Calculated properties

RPBE predicts that Sb_5 adsorbed on NH-for-N substituted TiN(111) (the next N layer fully replaced by NH) (no reaction with the surface) (remark: the same calculation in r2SCAN+rVV10 missed its lab check; an idealized termination) has an energy of the heaped or upright form less the flat-lying form of -0.13 eV. rev-vdW-DF2 gives 4-atom Ta cluster supported on α-cristobalite SiO$_2$(101) with a single-silanol density of 4.9 nm⁻² (no reaction with the surface) (remark: the same calculation in r2SCAN+rVV10 missed its lab check; may include a change of the surface itself; rests on an intact structure that is metastable against reacting with the surface) an energy of the heaped or upright form less the flat-lying form of -0.88 eV. HSE06+D3(BJ)//r²SCAN+rVV10 predicts that Ta_6 on α-Al$_2$O$_3$(0001) with 15.3 μ-OH per nm² (hydroxylated surface) (no reaction with the surface) (remark: the same calculation in r2SCAN+rVV10 missed its lab check; may include a change of the surface itself; rests on an intact structure that is metastable against reacting with the surface; the flat form isn't level) has an energy of the heaped or upright form less the flat-lying form of -3.53 eV.